DFT results

r²SCAN+rVV10 gives OsOBr$_2$ [#71] a m*$_{DOS}$,h of 2.6 mₑ, a valence band effective density of states N$_v$ at 300 K of 1e+20 cm^-3 and an energy separation to the next valence band of the same spin of 0.02 eV.
r²SCAN+rVV10 gives C14H11Br2N [P21] an electron effective mass m$_e$* along the b direction of 8.3 mₑ and an electron effective mass at 4° from the a axis of 22 mₑ.
r²SCAN+rVV10 gives VMo$_2$Te$_6$ [#12] an average QTAIM atomic volume of V of 11.8 Å^3, an average QTAIM atomic volume of Mo of 15.5 Å^3 and an average QTAIM atomic volume of Te of 32.2 Å^3.
r²SCAN shifted to the HSE06 gap gives Na2ScReO6 [R-3] a threshold energy for direct absorption of 1 per micrometer of 3.23 eV, a theoretical blueshift of the absorption onset from the bandgap of 0.33 eV, a threshold energy for direct absorption of 10 per micrometer of 3.52 eV, a coefficient of direct absorption for 589 nm light of 0.00 per μm and an ideal solar cell efficiency for a 0.5 μm thick absorber with direct absorption only of 2.7 %.
r²SCAN predicts that Sr5Ca4 [I4/mmm] has a plasma energy of 3.05 eV, an RMS Fermi velocity of 4.24 ×10⁵ m/s, a ρ$_{0λ}$ product of 24.7 ×10⁻¹⁶ Ω m², a minimum plasma frequency of 3.00 eV, a largest principal plasma frequency of 3.15 eV and a product of resistivity and electron mean free path along the most favourable axis of 23.5 ×10⁻¹⁶ Ω m².
r²SCAN predicts that YPt$_2$Al [#62] has a Pt–Al nearest-neighbor distance of 2.53 Å and an Y–Pt nearest-neighbor distance of 3.01 Å.
r²SCAN+rVV10 predicts that C9H16CuN2O7 [P-1] has a 2p orbital population per C atom (occupied states) of 2.6, a barycentre of the filled part of the C 2p band referenced to the valence band edge E$_v$ of -5.51 eV, a 2p orbital population per O atom (occupied states) of 4.9 and a barycentre of the filled part of the O 2p band referenced to the valence band edge E$_v$ of -4.04 eV.
r²SCAN+rVV10 predicts that RbLiNpCl6 [P-31c] has a hull distance of 18 meV/atom, an E$_{coh}$ per atom of 3.93 eV/atom, a crystallographic density D$_x$ of 3.24 g/cm³ and a formation energy with SOC of -2.232 eV/atom.
r²SCAN gives CaLaRh5As2 [P4/mmm] a 5d orbital population per La atom (occupied states) of 2.3, a lanthanum 5d band centre (filled states only, Fermi level at zero) of -2.45 eV, a 4f orbital population per La atom (occupied states) of 0.3, a lanthanum 4f band centre (filled states only, Fermi level at zero) of -1.77 eV, a 4d orbital population per Rh atom (occupied states) of 8.4 and a rhodium 4d band centre (filled states only, Fermi level at zero) of -2.24 eV.
r²SCAN+rVV10 gives BaAg2SnSe3S [P1] a C$_{11}$ of 56.5 GPa, a C$_{12}$ of 29.0 GPa, a C$_{13}$ of 31.2 GPa, a C$_{22}$ of 56.1 GPa, a C$_{23}$ of 28.9 GPa and a C$_{33}$ of 73.7 GPa.
r²SCAN predicts that NpCr2Si2 [I4/mmm] has an abs(m$_{spin}$) on Np (SOC) of 3.24 Bohr magnetons and a net spin moment with SOC of 3.38 μB per formula unit.
r²SCAN+rVV10 gives AgSb$_2$Te$_4$ [#166] an Ag–Te nearest-neighbor distance of 2.94 Å and a Sb–Te nearest-neighbor distance of 3.00 Å.